DFT results

We ran HSE on orthorhombic PtCuAl6 (Pmmm, #47) and found that its density of states within about 0.4 eV of the Fermi level is 0.305 states/eV per atom.